Simulation summary

PBE gives PtZrSi (No. 216) (remark: without LO-TO splitting) a highest phonon wavenumber at q = 0 (without LO–TO splitting) of 256 1/cm. LDA predicts that ordered AlSe₀.₅S₀.₅ (No. 160) (at a pressure of 1.5 GPa) has a hole effective mass (harmonic mean over directions) of 0.407 m₀. LDA predicts that InYN₂ (No. 166) has an E_form of -1.11 eV/atom. r²SCAN predicts that WCa₂N₂ (No. 12) has a theoretical VBM–CBM gap of 0.00 eV.